Simulation summary

compound; symmetry; system; theory; remark; result; expt.
CrZrHfN3; P3m1; fixed CrTiHfN3 cell; DFT-r2SCAN; -; "density of states N(E) averaged over approximately E_F ± 0.4 eV 0.227 states/eV per atom; maximum local spin moment 2.265 μ_B"; -
ReO3-type WO3; -; -; DFT-PBE; -; bulk elastic modulus 235 GPa; WO3 (P21/c): bulk modulus = 27 GPa
ScGaO3; C2/m; -; MACE-MPA-0 (machine-learned potential); -; atomic volume 12.1 Å3/atom; -
InGa2AlSb4; Cm; -; DFT-PBE; -; enthalpy of formation -0.15 eV per atom; -
InAl3N4; Cm; -3% uniaxial strain along [010]; LAK; -; electron band mass 0.28 m₀; -
TiNbS3Te; P3m1; -; DFT-r2SCAN; doubtful: it includes the strain energy of another functional's geometry; enthalpy of formation -1.09 eV per atom; -
Hf2WMoN4; C2/m; -; AM05; -; density of states N(E) averaged over approximately E_F ± 0.2 eV 0.250 states/eV per atom; -
HfTiV2O8; Cmm2; -2% biaxial strain in the (010) plane; DFT-r2SCAN; -; "maximum local spin moment 1.032 μ_B; strain energy 20.16 meV/atom; average of the two in-plane principal stresses (tension taken as positive) -14.46 GPa"; -